AlNb7B6 in C2, pair arrangement: intermediate | DFT-HSE06 (remark: doubtful: it includes the strain energy of another functional's geometry) | E_int of the pair (< 0 for attraction) -0.638 eV
GaAl11Cu2Ti2 in C2/m, pair arrangement: intermediate | DFT-r2SCAN (remark: doubtful: the cells may differ in a second way, such as a distortion that only some of them made, so their differences needn't come from the stated change) | E_int of the pair (< 0 for attraction) 0.055 eV
Hf2Ca2Ge2O9Cl in P1, near configuration | MS0 (remark: doubtful: it includes the strain energy of another functional's geometry) | E_int of the pair (< 0 for attraction) -3.022 eV
Ni4Ti7La in I-4m2, pair arrangement: intermediate | DFT-HSE06 (remark: doubtful: it includes the strain energy of another functional's geometry) | E_int of the pair (< 0 for attraction) -0.735 eV
Nb4TaSr2CO8 in Imma, near configuration | MACE-MPA-0 (machine-learned potential) | E_int of the pair (< 0 for attraction) 0.754 eV
Sn5InO3F3Br3 in P1, near configuration | DFT (LDA) (remark: doubtful: it includes the strain energy of another functional's geometry) | E_int of the pair (< 0 for attraction) -0.288 eV
Cu8FeBe7 in Cmmm, pair arrangement: intermediate | DFT-HSE06 (remark: doubtful: it includes the strain energy of another functional's geometry) | E_int of the pair (< 0 for attraction) -0.407 eV
ReSi5N8 in P1, pair arrangement: intermediate | DFT-r2SCAN (remark: doubtful: the reference from which the result counts may be unsound) | E_int of the pair (< 0 for attraction) -0.866 eV
Mo2W2Si6GeC9 in Pm, near configuration | DFT-PBEsol (remark: doubtful: the cell's symmetry or starting geometry may have kept it from a lower structure) | E_int of the pair (< 0 for attraction) -0.953 eV
Fe7PdB4 in Imma, middle pair | DFT-HSE06 (remark: doubtful: it includes the strain energy of another functional's geometry) | E_int of the pair (< 0 for attraction) -0.144 eV
V2Ta16N9 in C2/m, pair arrangement: intermediate | optB88-vdW (remark: doubtful: it includes the strain energy of another functional's geometry) | E_int of the pair (< 0 for attraction) -0.017 eV
Ti6O11Cl in Cm, near configuration | optPBE-vdW (remark: doubtful: it includes the strain energy of another functional's geometry) | E_int of the pair (< 0 for attraction) 0.510 eV
Pb2Ga19N9P12 in P1, large pair separation | DFT-r2SCAN (remark: doubtful: the cells may differ in a second way, such as a distortion that only some of them made, so their differences needn't come from the stated change) | E_int of the pair (< 0 for attraction) -0.301 eV
Cd5InHg2Zn4S12 in P3m1, middle pair | SevenNet-l3i5+D3(BJ) (machine-learned potential) (remark: doubtful: the cells may differ in a second way, such as a distortion that only some of them made, so their differences needn't come from the stated change) | E_int of the pair (< 0 for attraction) 0.341 eV
Mg2Cd4Hg2AsTe7 in P1, far pair | DFT (LDA) (remark: doubtful: it includes the strain energy of another functional's geometry) | E_int of the pair (< 0 for attraction) -0.031 eV
Ga2In6P2As5Te in P3m1, large pair separation | DFT (LDA) (remark: doubtful: it includes the strain energy of another functional's geometry) | E_int of the pair (< 0 for attraction) 0.272 eV
Fe2Cs2TeI7 in P1, large pair separation | DFT-r2SCAN (remark: not the ground state; doubtful: it includes the strain energy of another functional's geometry) | E_int of the pair (< 0 for attraction) 0.171 eV
Cd9Se3Te5S in P3, large pair separation | PET-OMAD-S (machine-learned potential) | E_int of the pair (< 0 for attraction) -0.036 eV
Pb2Al16Ga9P18As9 in Cm, near configuration | DFT-r2SCAN (remark: doubtful: the cell, or its vacuum, may be too small for this result) | E_int of the pair (< 0 for attraction) -0.099 eV
AlGa5InSb7 in Cm, near configuration | CAM-B3LYP+SOC (remark: doubtful: it includes the strain energy of another functional's geometry) | E_int of the pair (< 0 for attraction) -0.024 eV
Zn4Ge4SiAs7 in P1, middle pair | DFT-r2SCAN | E_int of the pair (< 0 for attraction) 0.026 eV
Mg19Sn2In3 in P1, close pair | DFT (LDA) (remark: doubtful: it includes the strain energy of another functional's geometry) | E_int of the pair (< 0 for attraction) 0.139 eV
Pt9Ge5As in P21/m, pair arrangement: intermediate | DFT-PBEsol (remark: doubtful) | E_int of the pair (< 0 for attraction) 0.048 eV
Pd9Te16N2 in C2/m, near configuration | DFT-HSE06 (remark: doubtful: it includes the strain energy of another functional's geometry) | E_int of the pair (< 0 for attraction) -0.603 eV